1. V6FeSn (space group Pm-3, cubic): r2SCAN+SOC iron orbital moment m_orb for S ∥ c 0.040 μB, μ_orb of Fe (spins ∥ b) 0.039 μB
2. CrHfF6 (space group I4/mmm): r2SCAN+SOC orbital magnetic moment of chromium with spins along [110] -0.012 μB
3. MnNi12Si3 (space group P4/mmm, tetragonal): r2SCAN+SOC manganese orbital moment m_orb for S ∥ c 0.012 μB, orbital contribution to the Mn magnetic moment with spins oriented along the a axis 0.014 μB
4. Mn3GeN (space group I4/mcm, tetragonal): r2SCAN+SOC germanium orbital moment m_orb for S ∥ c 0.003 μB, orbital contribution to the Ge magnetic moment with spins oriented along the a axis 0.000 μB
5. Rh2NiGe (space group Fmmm, orthorhombic): r2SCAN+SOC μ_orb of Ni (spins ∥ b) 0.037 μB
6. CrPO4·H2O (space group C2/c): r2SCAN+SOC μ_orb of Cr (spins ∥ [1 0 0.77]) -0.024 μB, orbital magnetic moment of chromium with spins along [3 0 −4] -0.026 μB
7. MnFeAl2 (space group Cmmm, orthorhombic): r2SCAN+SOC manganese orbital moment m_orb for S ∥ c 0.015 μB, iron orbital moment m_orb for S ∥ c 0.050 μB, orbital contribution to the Mn magnetic moment with spins oriented along the a axis 0.006 μB, orbital contribution to the Fe magnetic moment with spins oriented along the a axis 0.058 μB
8. HfCo3Al2 (space group P-3m1): r2SCAN+SOC μ_orb of Hf (spins ∥ [0.50 1 −0.65]) -0.003 μB, orbital contribution to the Hf magnetic moment with spins oriented along the a axis -0.004 μB
9. V2Cr2C3 (space group C2/m): r2SCAN+SOC μ_orb of Cr (spins ∥ [−0.70 0 1]) -0.007 μB
10. Ti6Co5Ir (space group Immm, orthorhombic): r2SCAN+SOC iridium orbital moment m_orb for S ∥ c 0.022 μB, orbital contribution to the Ir magnetic moment with spins oriented along the a axis 0.022 μB
11. Zr2TaFe8Al (space group R3m, rhombohedral): r2SCAN+SOC tantalum orbital moment m_orb for S ∥ c 0.002 μB, aluminum orbital moment m_orb for S ∥ c -0.003 μB, orbital contribution to the Ta magnetic moment with spins oriented along the a axis -0.013 μB, orbital contribution to the Al magnetic moment with spins oriented along the a axis -0.003 μB
12. Ti3Mn4Si4 (space group Immm, orthorhombic): r2SCAN+SOC orbital contribution to the Mn magnetic moment with spins oriented along the a axis 0.019 μB, μ_orb of Mn (spins ∥ b) 0.015 μB
13. AlRuO4 (space group P21/c, monoclinic): r2SCAN+SOC μ_orb of Ru (spins ∥ b) -0.010 μB, μ_orb of Ru (spins ∥ [−0.77 0 1]) -0.010 μB
14. BaLaMnSe4 (space group Cmcm): r2SCAN+SOC μ_orb of Mn (spins ∥ b) 0.028 μB, manganese orbital moment m_orb for S ∥ c 0.021 μB
15. LaCoZn2Ga (space group P4/mmm): r2SCAN+SOC lanthanum orbital moment m_orb for S ∥ c -0.005 μB
16. V2Fe4GeSi (space group P4/mmm, tetragonal): r2SCAN+SOC iron orbital moment m_orb for S ∥ c 0.028 μB, orbital magnetic moment of iron with spins along [1 −1 0] 0.028 μB
17. TaMo2Fe9 (space group R-3m, rhombohedral): r2SCAN+SOC tantalum orbital moment m_orb for S ∥ c -0.028 μB, orbital contribution to the Ta magnetic moment with spins oriented along the a axis 0.005 μB, orbital contribution to the Mo magnetic moment with spins oriented along the a axis 0.006 μB
18. Y3Fe4B4C3 (space group I4/mmm, tetragonal): r2SCAN+SOC iron orbital moment m_orb for S ∥ c 0.045 μB, orbital contribution to the Fe magnetic moment with spins oriented along the a axis 0.061 μB
19. D019 Fe3Ge (space group P63/mmc, hexagonal): r2SCAN+SOC iron orbital moment m_orb for S ∥ c 0.056 μB, orbital contribution to the Fe magnetic moment with spins oriented along the a axis 0.059 μB
20. CrRhAs2 (space group Pmn21, orthorhombic): r2SCAN+SOC chromium orbital moment m_orb for S ∥ c 0.004 μB, μ_orb of Cr (spins ∥ b) -0.006 μB
21. V6Fe5Ni (space group Immm, orthorhombic): r2SCAN+SOC orbital contribution to the Ni magnetic moment with spins oriented along the a axis 0.028 μB
22. TaFeB4 (space group P6/mmm, hexagonal): r2SCAN+SOC orbital contribution to the Fe magnetic moment with spins oriented along the a axis 0.031 μB, iron orbital moment m_orb for S ∥ c 0.055 μB
23. Mn2Fe3Al3 (space group Immm, orthorhombic): r2SCAN+SOC μ_orb of Mn (spins ∥ [1 0 0.39]) 0.010 μB, μ_orb of Mn (spins ∥ b) 0.010 μB
24. Mg2CrV3S8 (space group R-3m, rhombohedral): r2SCAN+SOC chromium orbital moment m_orb for S ∥ c -0.018 μB, orbital contribution to the Cr magnetic moment with spins oriented along the a axis -0.017 μB